crystal	space group	method	real dielectric function ε1(633 nm)	imaginary part of the dielectric function at 633 nm
Au₅Ga₂Al₂	P-1, #2	DFT-r2SCAN	-12	25
AgHf₂S₄	Fd-3m, #227	DFT-r2SCAN	6.6	0.58
Y₇Sn₃C₂	I4/mmm, #139	DFT-r2SCAN	7.8	17
Zr3Ir2CuGa2Al	Amm2	DFT-r2SCAN	0.41	24
Ca2LaZn2Ge2	R-3m	r2SCAN+rVV10	2.3	17
SrYNi₂P₂	P-3m1, #164	DFT-r2SCAN	1.2	12
CaYAl6	Pmm2	DFT-r2SCAN	-8.0	33
Ba₂Pt₂Zn	Immm, #71	DFT-r2SCAN	2.4	12
LaZrAsO	P4/nmm, #129	DFT-r2SCAN	9.3	3.3
CoPt₂Cu	R-3m, #166	DFT-r2SCAN	-12	19
D019 Fe₃Ga	-	DFT-r2SCAN	-3.4	24
Mo₂Ru₅GaB₂	P4/mbm, #127	DFT-r2SCAN	5.6	32
Sc2Cu3Si	P63/mmc	DFT-r2SCAN	0.86	22
Hf4AlC2Sb	P-6m2	DFT-r2SCAN	-2.6	16
YMgAgAu	F-43m, #216	DFT-r2SCAN	-8.6	5.1
LaYIr₂Al	Imm2, #44	DFT-r2SCAN	1.3	14
CaAgIn₅	P4/mmm, #123	DFT-r2SCAN	-22	19
Au5GeBi2	Cm	DFT-r2SCAN	-8.1	30
MgCoRuP₂	I-4m2, #119	DFT-r2SCAN	9.3	29
MgCu₅Al₇	Imm2, #44	DFT-r2SCAN	-6.7	37
MgZnSi	F-43m, #216	DFT-r2SCAN	39	19
TiAgZn	P4/nmm	DFT-r2SCAN	-6.7	22
La₂Pd₃PtIn₂	P3m1, #156	DFT-r2SCAN	-4.4	8.1
BaAuSnGe₂	I4mm, #107	DFT-r2SCAN	-3.9	17